First-principles data

Crystal & Case & Method & max. bond angle F-W-S [deg] \\
\hline
gaseous WF5(SH)⁺ & doublet, cation of: pentafluoro(sulfanyl)tungsten & ωB97X-D3(BJ) & 179 \\
gaseous WSF3⁻ & singlet, anion of: trifluorosulfidotungsten & ωB97X-D3(BJ) & 154 \\